First-principles data

According to PBE+D3, Na2ZnSn2S6 (Fdd2) has a formation energy per atom of -0.73 eV atom⁻¹.
At the DFT-LDA level, cubic perovskite potassium magnesium fluoride shows a clamped-ion dielectric permittivity ε(∞) of 2.16. As measured, it has an electronic permittivity of 2.04 (cubic perovskite).